Relaxed structures from a DFT study of MeOH adsorbed on α-quartz SiO2(0001) with 9.7 F per nm²

They can include metastable forms and reference structures, such as a clean host or a free molecule. Learned potentials proposed many of the starting structures, and made any amorphous part.

A slab (CF14H18O71Si35), relaxed in r2SCAN+rVV10 with the first 56 atoms held:
139
Lattice="12.8783 0 0 -6.4392 11.153 0 0 0 27" pbc="T T F"
O 4.898 0.035 5
H 0.004 0.703 5.009
O 0.299 1.628 5
H 8.283 2.296 5.009
O 8.578 3.221 5
H 3.683 3.89 5.009
O 3.978 4.815 5
H -0.916 5.483 5.009
O -0.621 6.408 5
H 7.363 7.076 5.009
O 7.658 8.001 5
H 2.764 8.669 5.009
O 3.058 9.595 5
H -1.836 10.263 5.009
H 6.634 0.006 5.192
H 2.035 1.599 5.192
H 10.314 3.192 5.192
H 5.714 4.786 5.192
H 1.115 6.379 5.192
H -3.485 7.972 5.192
H 4.794 9.565 5.192
O 7.541 0.274 5.441
O 2.942 1.867 5.441
O -1.658 3.46 5.441
O 6.621 5.053 5.441
O 2.022 6.647 5.441
O -2.578 8.24 5.441
O 5.701 9.833 5.441
Si 4.106 0.968 6.098
Si -0.493 2.562 6.098
Si 7.786 4.155 6.098
Si 3.187 5.748 6.098
Si -1.413 7.341 6.098
Si 6.866 8.935 6.098
Si 2.267 10.528 6.098
O 9.677 0.513 6.697
O 5.077 2.107 6.697
O 0.478 3.7 6.697
O 8.757 5.293 6.697
O 4.157 6.887 6.697
O -0.442 8.48 6.697
O -5.042 10.073 6.697
O -0.869 1.538 7.291
O 7.41 3.131 7.291
O 2.81 4.724 7.291
O -1.789 6.317 7.291
O 6.49 7.911 7.291
O 1.891 9.504 7.291
O -2.709 11.097 7.291
Si 10.744 0.739 7.89
Si 6.144 2.333 7.89
Si 1.545 3.926 7.89
Si -3.054 5.519 7.89
Si 5.224 7.113 7.89
Si 0.625 8.706 7.89
Si -3.974 10.299 7.89
O 6.641 0.922 8.493
O 2.033 2.51 8.484
O 10.319 4.108 8.494
O 5.721 5.701 8.491
O 1.122 7.296 8.495
O -3.478 8.887 8.486
O 4.8 10.48 8.485
O 10.048 1.575 9.089
O 5.446 3.169 9.085
O 0.857 4.761 9.091
O 9.122 6.354 9.084
O 4.534 7.953 9.09
O -0.073 9.541 9.087
O -4.682 11.133 9.078
Si 1.699 1.472 9.679
Si 9.996 3.071 9.691
Si 5.396 4.664 9.687
Si 0.804 6.256 9.69
Si -3.811 7.852 9.684
Si 4.499 9.449 9.694
Si -0.134 11.037 9.686
O 4.837 0.146 10.294
O 0.23 1.74 10.286
O 8.532 3.331 10.314
O 3.931 4.933 10.303
O -0.662 6.504 10.31
O 7.609 8.114 10.307
O 3.03 9.716 10.315
O -2.703 8.034 10.846
O 7.394 0.068 10.87
O 2.784 1.674 10.857
O -1.795 3.268 10.872
O 6.482 4.847 10.87
O 1.889 6.458 10.874
O 5.593 9.663 10.858
Si 4.074 0.942 11.48
Si -0.488 2.551 11.485
Si 7.781 4.134 11.499
Si 3.202 5.753 11.491
Si -1.415 7.322 11.48
Si 6.919 8.985 11.496
Si 2.276 10.534 11.483
O 9.666 0.523 12.11
O 5.045 2.088 12.088
O 0.501 3.673 12.094
O 8.749 5.258 12.137
O 4.175 6.886 12.097
O -0.438 8.454 12.101
O -4.964 10.097 12.066
O -0.871 1.543 12.684
O 7.383 3.106 12.681
O 2.815 4.743 12.689
O -1.797 6.32 12.687
O 6.491 7.973 12.687
O 1.888 9.522 12.687
O -2.732 11.079 12.665
Si 10.805 0.651 13.244
Si 6.153 2.247 13.236
Si 1.622 3.829 13.238
Si 5.309 7.055 13.231
Si 0.696 8.611 13.223
Si -2.984 5.41 13.254
Si -3.905 10.194 13.354
F -3.569 8.643 13.526
F 2.204 2.427 13.65
F 10.48 4 13.638
F 5.891 5.645 13.626
F 4.904 10.381 13.635
F 6.681 0.827 13.684
F 1.258 7.219 13.681
F -4.903 10.788 14.427
F 10.192 1.279 14.539
F 5.533 2.907 14.511
F 0.986 4.456 14.522
F 4.668 7.654 14.528
F 0.039 9.258 14.507
F 9.308 6.02 14.571
H -1.667 10.246 14.698
O -2.58 10.38 14.986
H -2.722 8.529 15.949
C -2.808 9.593 16.172
H -3.816 9.823 16.504
H -2.09 9.885 16.937

A slab (CF14H18O71Si35), relaxed in r2SCAN+rVV10 with the first 56 atoms held:
139
Lattice="12.8783 0 0 -6.4392 11.153 0 0 0 27" pbc="T T F"
O 4.898 0.035 5
H 0.004 0.703 5.009
O 0.299 1.628 5
H 8.283 2.296 5.009
O 8.578 3.221 5
H 3.683 3.89 5.009
O 3.978 4.815 5
H -0.916 5.483 5.009
O -0.621 6.408 5
H 7.363 7.076 5.009
O 7.658 8.001 5
H 2.764 8.669 5.009
O 3.058 9.595 5
H -1.836 10.263 5.009
H 6.634 0.006 5.192
H 2.035 1.599 5.192
H 10.314 3.192 5.192
H 5.714 4.786 5.192
H 1.115 6.379 5.192
H -3.485 7.972 5.192
H 4.794 9.565 5.192
O 7.541 0.274 5.441
O 2.942 1.867 5.441
O -1.658 3.46 5.441
O 6.621 5.053 5.441
O 2.022 6.647 5.441
O -2.578 8.24 5.441
O 5.701 9.833 5.441
Si 4.106 0.968 6.098
Si -0.493 2.562 6.098
Si 7.786 4.155 6.098
Si 3.187 5.748 6.098
Si -1.413 7.341 6.098
Si 6.866 8.935 6.098
Si 2.267 10.528 6.098
O 9.677 0.513 6.697
O 5.077 2.107 6.697
O 0.478 3.7 6.697
O 8.757 5.293 6.697
O 4.157 6.887 6.697
O -0.442 8.48 6.697
O -5.042 10.073 6.697
O -0.869 1.538 7.291
O 7.41 3.131 7.291
O 2.81 4.724 7.291
O -1.789 6.317 7.291
O 6.49 7.911 7.291
O 1.891 9.504 7.291
O -2.709 11.097 7.291
Si 10.744 0.739 7.89
Si 6.144 2.333 7.89
Si 1.545 3.926 7.89
Si -3.054 5.519 7.89
Si 5.224 7.113 7.89
Si 0.625 8.706 7.89
Si -3.974 10.299 7.89
O 6.629 0.921 8.5
O 2.036 2.512 8.487
O 10.327 4.108 8.489
O 5.719 5.7 8.488
O 1.122 7.295 8.493
O -3.48 8.884 8.482
O 4.797 10.48 8.486
O 10.049 1.576 9.089
O 5.446 3.171 9.085
O 0.859 4.761 9.092
O 9.121 6.351 9.084
O 4.534 7.952 9.091
O -0.072 9.54 9.089
O -4.678 11.134 9.08
Si 1.707 1.473 9.683
Si 10.002 3.073 9.686
Si 5.396 4.665 9.685
Si 0.805 6.256 9.689
Si -3.811 7.85 9.681
Si 4.5 9.449 9.697
Si -0.137 11.034 9.694
O 4.839 0.13 10.32
O 0.239 1.741 10.291
O 8.536 3.34 10.301
O 3.933 4.934 10.307
O -0.66 6.502 10.311
O 7.609 8.109 10.304
O 3.033 9.712 10.325
O -2.699 8.034 10.837
O 7.399 0.071 10.87
O 2.793 1.675 10.86
O -1.79 3.268 10.868
O 6.485 4.854 10.865
O 1.891 6.463 10.871
O 5.599 9.664 10.856
Si 4.077 0.941 11.498
Si -0.484 2.553 11.486
Si 7.792 4.149 11.485
Si 3.205 5.761 11.49
Si -1.413 7.325 11.478
Si 6.925 8.983 11.493
Si 2.278 10.537 11.488
O 9.67 0.527 12.112
O 5.058 2.089 12.092
O 0.504 3.677 12.095
O 8.761 5.274 12.117
O 4.179 6.895 12.093
O -0.436 8.462 12.091
O -4.952 10.091 12.06
O -0.868 1.548 12.687
O 7.403 3.119 12.669
O 2.814 4.757 12.693
O -1.791 6.329 12.69
O 6.496 7.977 12.689
O 1.883 9.534 12.698
O -2.741 11.111 12.707
Si 10.809 0.655 13.246
Si 6.176 2.263 13.228
Si 1.617 3.85 13.242
Si -2.983 5.419 13.249
Si 5.311 7.06 13.23
Si 0.686 8.624 13.224
Si -3.908 10.185 13.361
F -3.534 8.641 13.485
F 10.479 4.005 13.625
F 5.89 5.647 13.621
F 4.908 10.384 13.635
F 6.704 0.852 13.7
F 2.205 2.455 13.676
F 1.248 7.234 13.689
F -4.917 10.827 14.399
F 10.196 1.282 14.542
F 5.555 2.94 14.498
F 0.974 4.483 14.52
F 4.668 7.656 14.526
F 0.011 9.271 14.5
F 9.292 6.016 14.56
H -1.792 9.906 14.838
O -2.68 10.217 15.061
H 4.004 1.139 15.172
C 3.872 0.281 15.829
H 2.948 0.386 16.388
H 4.716 0.195 16.51

A slab (CF14H18O71Si35), relaxed in r2SCAN+rVV10 with the first 56 atoms held:
139
Lattice="12.8783 0 0 -6.4392 11.153 0 0 0 27" pbc="T T F"
O 4.898 0.035 5
H 0.004 0.703 5.009
O 0.299 1.628 5
H 8.283 2.296 5.009
O 8.578 3.221 5
H 3.683 3.89 5.009
O 3.978 4.815 5
H -0.916 5.483 5.009
O -0.621 6.408 5
H 7.363 7.076 5.009
O 7.658 8.001 5
H 2.764 8.669 5.009
O 3.058 9.595 5
H -1.836 10.263 5.009
H 6.634 0.006 5.192
H 2.035 1.599 5.192
H 10.314 3.192 5.192
H 5.714 4.786 5.192
H 1.115 6.379 5.192
H -3.485 7.972 5.192
H 4.794 9.565 5.192
O 7.541 0.274 5.441
O 2.942 1.867 5.441
O -1.658 3.46 5.441
O 6.621 5.053 5.441
O 2.022 6.647 5.441
O -2.578 8.24 5.441
O 5.701 9.833 5.441
Si 4.106 0.968 6.098
Si -0.493 2.562 6.098
Si 7.786 4.155 6.098
Si 3.187 5.748 6.098
Si -1.413 7.341 6.098
Si 6.866 8.935 6.098
Si 2.267 10.528 6.098
O 9.677 0.513 6.697
O 5.077 2.107 6.697
O 0.478 3.7 6.697
O 8.757 5.293 6.697
O 4.157 6.887 6.697
O -0.442 8.48 6.697
O -5.042 10.073 6.697
O -0.869 1.538 7.291
O 7.41 3.131 7.291
O 2.81 4.724 7.291
O -1.789 6.317 7.291
O 6.49 7.911 7.291
O 1.891 9.504 7.291
O -2.709 11.097 7.291
Si 10.744 0.739 7.89
Si 6.144 2.333 7.89
Si 1.545 3.926 7.89
Si -3.054 5.519 7.89
Si 5.224 7.113 7.89
Si 0.625 8.706 7.89
Si -3.974 10.299 7.89
O 6.639 0.921 8.492
O 2.035 2.514 8.493
O 10.316 4.107 8.494
O 5.717 5.701 8.492
O 1.136 7.297 8.483
O -3.477 8.89 8.493
O 4.809 10.482 8.489
O 10.044 1.573 9.086
O 5.436 3.166 9.081
O 0.846 4.767 9.084
O 9.134 6.359 9.089
O 4.527 7.949 9.085
O -0.075 9.54 9.087
O -4.68 11.134 9.083
Si 1.702 1.475 9.686
Si 9.982 3.068 9.687
Si 5.381 4.66 9.683
Si 0.799 6.265 9.681
Si -3.797 7.853 9.693
Si 4.476 9.446 9.684
Si -0.129 11.036 9.686
O 4.841 0.148 10.297
O 0.236 1.742 10.301
O 8.51 3.325 10.29
O 3.912 4.926 10.291
O -0.664 6.558 10.284
O 7.612 8.113 10.305
O 3.008 9.718 10.286
O 7.394 0.071 10.869
O 2.789 1.661 10.868
O -1.815 3.257 10.876
O 6.461 4.839 10.871
O 1.878 6.451 10.871
O -2.711 8.058 10.873
O 5.562 9.63 10.868
Si 4.101 0.96 11.483
Si -0.503 2.553 11.491
Si 7.772 4.131 11.484
Si 3.184 5.738 11.486
Si -1.413 7.326 11.495
Si 6.868 8.921 11.491
Si 2.262 10.509 11.484
O 9.671 0.488 12.107
O 5.068 2.095 12.097
O 0.472 3.683 12.105
O 8.736 5.261 12.098
O 4.166 6.862 12.097
O -5.036 10.05 12.111
O -0.457 8.431 12.179
O -1.818 6.253 12.615
O -0.883 1.539 12.687
O 7.4 3.111 12.677
O 2.804 4.722 12.68
O 6.487 7.908 12.687
O 1.887 9.474 12.655
O -2.711 11.099 12.683
Si 10.798 0.635 13.245
Si 6.193 2.229 13.241
Si 1.606 3.821 13.238
Si -3.023 5.427 13.247
Si 5.287 7.009 13.243
Si -3.912 10.21 13.249
Si 0.7 8.596 13.286
F 6.746 0.814 13.642
F 2.177 2.405 13.621
F 5.854 5.598 13.645
F 4.937 10.378 13.639
F 10.377 4.022 13.718
F 1.321 7.21 13.69
F -3.336 8.806 13.676
F 10.179 1.255 14.539
F 5.573 2.864 14.528
F 1.002 4.432 14.543
F 9.179 6.13 14.473
F 4.662 7.635 14.531
F -4.535 10.845 14.535
F 0.162 9.322 14.562
O -1.103 6.863 15.279
H -1.908 7.35 15.479
H 0.607 6.293 16.205
C -0.308 6.821 16.463
H -0.052 7.826 16.81
H -0.814 6.278 17.266

A slab (CF14H18O71Si35), relaxed in r2SCAN+rVV10 with the first 56 atoms held:
139
Lattice="12.8783 0 0 -6.4392 11.153 0 0 0 27" pbc="T T F"
O 4.898 0.035 5
H 0.004 0.703 5.009
O 0.299 1.628 5
H 8.283 2.296 5.009
O 8.578 3.221 5
H 3.683 3.89 5.009
O 3.978 4.815 5
H -0.916 5.483 5.009
O -0.621 6.408 5
H 7.363 7.076 5.009
O 7.658 8.001 5
H 2.764 8.669 5.009
O 3.058 9.595 5
H -1.836 10.263 5.009
H 6.634 0.006 5.192
H 2.035 1.599 5.192
H 10.314 3.192 5.192
H 5.714 4.786 5.192
H 1.115 6.379 5.192
H -3.485 7.972 5.192
H 4.794 9.565 5.192
O 7.541 0.274 5.441
O 2.942 1.867 5.441
O -1.658 3.46 5.441
O 6.621 5.053 5.441
O 2.022 6.647 5.441
O -2.578 8.24 5.441
O 5.701 9.833 5.441
Si 4.106 0.968 6.098
Si -0.493 2.562 6.098
Si 7.786 4.155 6.098
Si 3.187 5.748 6.098
Si -1.413 7.341 6.098
Si 6.866 8.935 6.098
Si 2.267 10.528 6.098
O 9.677 0.513 6.697
O 5.077 2.107 6.697
O 0.478 3.7 6.697
O 8.757 5.293 6.697
O 4.157 6.887 6.697
O -0.442 8.48 6.697
O -5.042 10.073 6.697
O -0.869 1.538 7.291
O 7.41 3.131 7.291
O 2.81 4.724 7.291
O -1.789 6.317 7.291
O 6.49 7.911 7.291
O 1.891 9.504 7.291
O -2.709 11.097 7.291
Si 10.744 0.739 7.89
Si 6.144 2.333 7.89
Si 1.545 3.926 7.89
Si -3.054 5.519 7.89
Si 5.224 7.113 7.89
Si 0.625 8.706 7.89
Si -3.974 10.299 7.89
O 6.638 0.922 8.494
O 2.041 2.514 8.491
O 10.321 4.109 8.495
O 5.72 5.701 8.486
O 1.12 7.294 8.485
O -3.477 8.888 8.493
O 4.793 10.476 8.484
O 10.056 1.574 9.091
O 5.442 3.168 9.084
O 0.855 4.766 9.09
O 9.126 6.354 9.087
O 4.516 7.947 9.078
O -0.071 9.542 9.089
O -4.672 11.135 9.085
Si 1.716 1.477 9.687
Si 10.003 3.069 9.69
Si 5.387 4.666 9.684
Si 0.819 6.263 9.694
Si -3.814 7.85 9.685
Si 4.459 9.439 9.679
Si -0.123 11.038 9.691
O 4.852 0.144 10.314
O 0.251 1.746 10.303
O 8.537 3.318 10.311
O 3.929 4.929 10.308
O -0.65 6.529 10.315
O 7.597 8.113 10.293
O 2.99 9.708 10.286
O 6.496 4.848 10.846
O 7.403 0.082 10.872
O 2.803 1.661 10.871
O -1.791 3.271 10.874
O 1.913 6.477 10.858
O -2.725 8.034 10.87
O 5.543 9.64 10.857
Si 4.102 0.947 11.5
Si -0.478 2.565 11.491
Si 7.784 4.136 11.48
Si 3.239 5.799 11.497
Si -1.404 7.347 11.483
Si 6.834 8.908 11.48
Si 2.272 10.518 11.485
O 9.699 0.487 12.095
O 5.069 2.072 12.137
O 0.496 3.699 12.097
O 8.76 5.268 12.102
O 4.234 6.911 12.068
O -0.453 8.489 12.111
O -5.073 10.054 12.088
O -0.865 1.556 12.69
O 7.402 3.134 12.687
O 2.811 4.787 12.688
O -1.791 6.335 12.688
O 6.466 7.892 12.664
O 1.888 9.509 12.683
O -2.735 11.072 12.681
Si 10.821 0.642 13.238
Si 1.629 3.868 13.231
Si -2.983 5.425 13.223
Si 0.686 8.618 13.244
Si -3.965 10.213 13.237
Si 6.215 2.224 13.254
Si 5.293 7.009 13.354
F 5.629 5.459 13.529
F 6.8 0.814 13.639
F 2.212 2.459 13.626
F 1.224 7.194 13.636
F 10.456 4.032 13.681
F -3.438 8.794 13.685
F 4.963 10.393 13.65
F 4.297 7.606 14.428
F 10.185 1.27 14.523
F 0.987 4.466 14.528
F 9.238 6.071 14.508
F 0.073 9.246 14.539
F -4.586 10.874 14.511
F 5.627 2.834 14.571
H 7.534 7.062 14.698
O 6.621 7.2 14.987
H 6.464 5.354 15.957
C 6.392 6.419 16.177
H 5.389 6.663 16.515
H 7.118 6.705 16.936
